According to HSE06 ΔSCF on r2SCAN+rVV10 geometries, a C atom (bonded to H and 2 C, and to Ge of the surface) of intact adsorbed pyrrole on bare Ge(100), with buckled dimers (p(2×2)) (coverage 0.78 per nm²) (remark: not checked against measurements) has a core-level C 1s binding-energy shift (relative to C bonded to H and 2 C in gaseous pyrrole) of -0.07 eV.